Computed values

Q: What does HSE give for the complex formed by interstitial hydrogen and a native nitrogen interstitial in w-AlN (charge +1, spin 1/2, about C1 symmetry, nucleus: Al with 4 N at 1.84 to 1.93 Å, 2.73 Å from the atom with the most spin)?
A: The ²⁷Al CQ is 15.0 MHz, the asymmetry parameter η is 0.27, the local spin population from Voronoi analysis is 0.020 electrons, the atomic s spin population ρs (PAW sphere) is 0.004 electrons, the Np↑ − Np↓ in the atom's PAW sphere is 0.011 electrons and the d-orbital spin population in the atom's PAW sphere is 0.006 electrons.

Task: estimate the HSE result for the complex formed by an aluminum-site vacancy and interstitial hydrogen in corundum (Al2O3) (charge -1, spin 1/2, about C1 symmetry, nucleus: Al with 6 O at 1.82 to 1.98 Å, 1.93 Å from the atom with the most spin).
Answer: ²⁷Al CQ 3.15 MHz, asymmetry parameter η 0.64, local spin population from Voronoi analysis -0.006 electrons, atomic s spin population ρs (PAW sphere) -0.003 electrons, Np↑ − Np↓ in the atom's PAW sphere -0.004 electrons and d-orbital spin population in the atom's PAW sphere -0.001 electrons